Computed values

Calculations on a-(SnO2)0.8(ZrO2)0.14(ZnO)0.06 with r2SCAN+rVV10 (remark: a learned potential made the glass) yield a ρ of 6.36 g/cm³.
With hybrid DFT (HSE06), we obtain for a-(SiO2)0.693(Sc2O3)0.176(Al2O3)0.131 (remark: a learned potential made the glass) a calculated electronic band gap taking tail states into account of 5.734 eV.
Calculations on a-Se80Ge20 with r2SCAN+rVV10 (remark: a learned potential made the glass) yield a high-frequency relative permittivity (ε∞) of 6.38 and a static relative permittivity of 7.92.
With hybrid DFT (HSE06), we obtain for aluminum substituting for silicon in a-O66.67Hf16.67Si16.67 (site-averaged) (remark: this method failed its lab check; a learned potential made the glass) an acceptor ionization energy (−1/0) of 1.18 eV and a transition level ε(−1/0) measured down from the CBM of 4.76 eV.
With r2SCAN+rVV10, we obtain for a-(Al2O3)0.527(TiO2)0.473 (remark: a learned potential made the glass) a ρ of 3.47 g/cm³.
With DFT (r2SCAN), we obtain for Si on Hf's site in amorphous HfO2 (mean over sites) (remark: the same calculation in HSE06 failed its lab check; a learned potential made the glass) a transition level ε(0/+1) measured from the VBM of 0.29 eV, an acceptor ionization energy (−1/0) of 4.16 eV, a transition level ε(−2/−1) measured from the VBM of 3.65 eV and a transition level ε(−2/0) measured from the VBM of 3.90 eV.
With DFT (r2SCAN), we obtain for a-As23Sb20Se57 (at.%) (remark: a learned potential made the glass) a static relative permittivity of 16.409.
With r2SCAN+rVV10, we obtain for a-Si29As38Se33 (at.%) (remark: a learned potential made the glass; this method failed its lab check; its conductivities tend to be low) a 600 K thermal conductivity by the Allen-Feldman (AF) method of 0.174 W/m-K.